Computed values

r2SCAN run on Mg2Cd5Te7 (R3m), +2.25% biaxial strain in the (0001) plane finished: hole mass (harmonic mean over directions) = 0.296 m_e, energy relative to the unstrained cell = 7.320 meV/atom, mean in-plane stress, positive in tension = 1.540 GPa
LDA run on Mg3Cd2HgSe6 (P3m1) finished: hole mass (harmonic mean over directions) = 0.305 m_e
PBEsol run on MgCdS2 (P3m1), -1% biaxial strain in the (10-10) plane finished: hole mass (harmonic mean over directions) = 0.519 m_e, energy relative to the unstrained cell = 1.178 meV/atom, mean in-plane stress, positive in tension = -0.765 GPa
LMBJ run on MgCdSnPbS4 (I-4) finished: hole mass (harmonic mean over directions) = 0.964 m_e
r2SCAN+D3(BJ) run on C10H4F2O2Se (Pnma) finished: hole mass (harmonic mean over directions) = 8.114 m_e
r2SCAN run on V2MoO8 (Cmm2), -0.75% uniaxial strain along [100] finished: hole mass (harmonic mean over directions) = 1.956 m_e, energy relative to the unstrained cell = 0.549 meV/atom, uniaxial stress, positive in tension = -1.739 GPa
TPSS run on Cs3KAg2P2 (Pm) finished: hole mass (harmonic mean over directions) = 1.882 m_e
PBEsol run on M'-LuTaO4 (P2/c) finished: hole mass (harmonic mean over directions) = 1.915 m_e
MGGAC run on Zn4HgSeTe4 (P1), +2.4% (001) biaxial strain finished: hole mass (harmonic mean over directions) = 0.292 m_e
mBEEF run on CaMgC2N4 (R-3m) finished: hole mass (harmonic mean over directions) = 1.205 m_e
LDA run on K2MnF4 (Fmmm) (remark: doubtful) finished: hole mass (harmonic mean over directions) = 6.486 m_e
HSE06 run on InLiO2 (P63/mmc), on the lattice of YLiO2 (remark: doubtful) finished: hole mass (harmonic mean over directions) = 1.945 m_e
r2SCAN run on Ag2Al2S3Te (C2), -0.8% uniaxial deformation along [001] (remark: doubtful) finished: hole mass (harmonic mean over directions) = 1.378 m_e
r2SCAN run on Cs2PbF2Br4 (I4/mmm), lattice fixed to that of Cs2PbF2Cl4 (remark: doubtful) finished: hole mass (harmonic mean over directions) = 0.863 m_e
LDA run on LaCuOS (P4/nmm), lattice fixed to that of LaCuOSe finished: hole mass (harmonic mean over directions) = 0.803 m_e
PBEsol run on RbLaS2 (R-3m), lattice fixed to that of RbLaSe2 finished: hole mass (harmonic mean over directions) = 0.811 m_e
MS2 run on Sr2Y2O5 (P4/mmm) (remark: doubtful) finished: hole mass (harmonic mean over directions) = 1.285 m_e
mBJ run on MgZnNa4Si2Se8 (Amm2), at 2 GPa (remark: doubtful) finished: hole mass (harmonic mean over directions) = 1.199 m_e
mBEEF run on PbHg2STe2 (Imm2) finished: hole mass (harmonic mean over directions) = 0.711 m_e
LDA run on C16H10HgN4O2 (P-1) finished: hole mass (harmonic mean over directions) = 1.777 m_e
PBEsol run on Sr2ZrTiO6 (Fm-3m) (remark: doubtful) finished: hole mass (harmonic mean over directions) = 1.197 m_e
HSE06+D3(BJ) run on Ge3H10Cl2N2O4 (P-1) (remark: doubtful) finished: hole mass (harmonic mean over directions) = 5.743 m_e
r2SCAN run on PbHfO3 (Amm2) finished: hole mass (harmonic mean over directions) = 0.590 m_e
HSE06 run on ScPO4 (Cmcm) (remark: doubtful) finished: hole mass (harmonic mean over directions) = 1.799 m_e